{"formula": "Sc2MnAgC", "sg": "P4/mmm", "case": "neutral Mn vacancy, 30-atom cell", "xc": "PBEsol+DMFT", "remark": "not the ground state", "largest persistent d-electron local moment in the paramagnet [Bohr magnetons]": 3.048, "largest instantaneous d-shell moment m_inst [Bohr magnetons]": 3.311}
{"formula": "Ta4Al5", "sg": "I4/mmm", "case": "(110) surface plane, 12.5 Å thick film", "xc": "SevenNet-l3i5 (machine-learned potential)", "surface energy σ [J/m²]": 2.35}
{"formula": "Y4ZrSi3", "sg": "P-31m", "case": "Hf substituting for Zr, 1 in 4", "xc": "GGA-PBEsol", "average DOS within approximately ±0.4 eV of the Fermi level [states/eV per atom]": 0.774}
{"formula": "ZrMo2VS8", "sg": "Pmm2", "case": "Cl atom occupying a S lattice site (next to 2 Mo and 1 V), 1 out of 16", "xc": "PET-MAD-S 1.6 (machine-learned potential)", "remark": "doubtful: it includes the strain energy of another functional's geometry", "substitutional energy [eV]": -0.17}
{"formula": "Ti2Mo2N3", "sg": "I4/mmm", "xc": "HSE06 hybrid DFT", "average DOS within approximately ±0.4 eV of the Fermi level [states/eV per atom]": 0.314}
{"formula": "Ga2S2Te", "sg": "I4_1md", "case": "Mn atom occupying a Ga lattice site, 1 out of 12", "xc": "r2SCAN meta-GGA", "length of lattice vector a [Å]": 7.144, "lattice constant c [Å]": 10.28, "⟨d_NN⟩ (dopant site, 4-fold coordination) [Å]": 2.447, "volumetric strain based on volume per atom [%]": 0.583}
{"formula": "CaNi2Ga2", "sg": "I4/mmm", "case": "neutral Ca vacancy, 25-atom cell", "xc": "PBEsol+DMFT", "largest persistent d-electron local moment in the paramagnet [Bohr magnetons]": 0.062, "largest instantaneous d-shell moment m_inst [Bohr magnetons]": 0.971}
{"formula": "Ni2Se3", "sg": "R-3c", "case": "(10-11) surface plane, 5.0 Å thick film", "xc": "GGA-PBEsol", "work function φ [eV]": 5.18}
{"formula": "Nb2VN3", "sg": "R32", "case": "neutral antisite Nb on the vanadium sublattice, 24-atom supercell", "xc": "r2SCAN meta-GGA", "average DOS within approximately ±0.4 eV of the Fermi level [states/eV per atom]": 0.145}
{"formula": "Li6Ba4TaNbN8", "sg": "C2", "xc": "PET-OMAD-S (machine-learned potential)", "Hill-averaged shear modulus G_H [GPa]": 34.35, "VRH-averaged elastic modulus E [GPa]": 87.53, "highest Γ-point phonon frequency of the simulation cell [cm⁻¹]": 816.9, "mixing energy relative to Li3Ba2TaN4 and Li3Ba2NbN4 in the C2/c structure [meV per atom]": -0.076, "VRH Poisson's ratio": 0.274, "v_L (polycrystal) [km s⁻¹]": 4.529}
{"formula": "Ta5Co", "sg": "Cmmm", "xc": "GGA-PBEsol", "average DOS within approximately ±0.2 eV of the Fermi level [states/eV per atom]": 0.892, "Hill-averaged shear modulus G_H [GPa]": 66.81, "VRH-averaged elastic modulus E [GPa]": 181.8, "VRH Poisson's ratio": 0.360, "v_L (polycrystal) [km s⁻¹]": 4.332, "polycrystalline transverse sound velocity [km s⁻¹]": 2.024}
{"formula": "AcCN2F", "sg": "P2_1/m", "case": "Sb atom occupying a C lattice site, 1 out of 6", "xc": "HSE06 hybrid DFT", "length of lattice vector a [Å]": 5.613, "lattice constant b [Å]": 4.157, "lattice constant c [Å]": 6.772, "⟨d_NN⟩ (dopant site, 2-fold coordination) [Å]": 1.894, "volumetric strain based on volume per atom [%]": 3.431}
{"formula": "Sn3Ge4S3Te4", "sg": "Cm", "case": "neutral vacancy on the Ge sublattice (site 1 of 4), 42-atom supercell, referenced to the pure elements", "xc": "HSE06 hybrid DFT", "remark": "doubtful: it includes the strain energy of another functional's geometry", "formation energy E_f [eV]": 0.30}
{"formula": "Zn8AgSe9", "sg": "P1", "case": "near configuration", "xc": "rMS-RPBEl", "remark": "doubtful: it includes the strain energy of another functional's geometry", "E_int of the pair (< 0 for attraction) [eV]": -0.228}
{"formula": "BaSrMgIn", "sg": "F-43m", "xc": "r2SCAN+D3(BJ)", "theoretical bandgap energy [eV]": 0.00}
{"formula": "A15 Mo3Si", "sg": "Pm-3n", "case": "In substituting for Si, 12.5% In", "xc": "r2SCAN+D3(BJ)-ATM", "average DOS within approximately ±0.4 eV of the Fermi level [states/eV per atom]": 0.466}
{"formula": "M-YTaO4", "sg": "C2/c", "case": "Ba substituting for Y, 1 in 4", "xc": "r2SCAN meta-GGA", "total magnetic moment per cell [Bohr magnetons]": 1, "largest local spin magnetic moment μ_spin [Bohr magnetons]": 0.449}
{"formula": "Sc2Al3InTe8", "sg": "C2/m", "xc": "PET-MAD-S 1.6 (machine-learned potential)", "Hill-averaged shear modulus G_H [GPa]": 20.40, "VRH-averaged elastic modulus E [GPa]": 53.50, "highest Γ-point phonon frequency of the simulation cell [cm⁻¹]": 282.0, "mixing energy relative to ScIn2Te4 and ScAl2Te4 in the Imma structure [meV per atom]": 4.390, "VRH Poisson's ratio": 0.312, "v_L (polycrystal) [km s⁻¹]": 3.827}
{"formula": "ZnGa2Po3Te", "sg": "Cm", "xc": "GGA-PBEsol", "formation energy per atom [eV/atom]": -0.18}
{"formula": "LiNbWO6", "sg": "P-42_1m", "case": "neutral antisite Nb on the W sublattice, 36-atom supercell, referenced to the pure elements", "xc": "GGA-PBEsol", "remark": "doubtful: two programs disagree under PBEsol", "formation energy E_f [eV]": 0.53}
{"formula": "Co2NiIr2Al5", "sg": "Cm", "xc": "r2SCAN meta-GGA", "net magnetization [μB per atom]": 0.18}
{"formula": "In3Al2P5", "sg": "I-4m2", "xc": "GFN1-xTB (tight binding)", "cell volume per atom [Å³ per atom]": 24.4}
{"formula": "Ca3Pd2", "sg": "P4/mbm", "case": "(101) surface plane, 14.5 Å thick film", "xc": "MACE-MPA-0 (machine-learned potential)", "surface energy σ [J/m²]": 0.71}
{"formula": "CdHg4SeTe4", "sg": "Imm2", "case": "(010) surface, 4.6 Å film", "xc": "DFT-LDA", "CBM depth below vacuum [eV]": 4.24}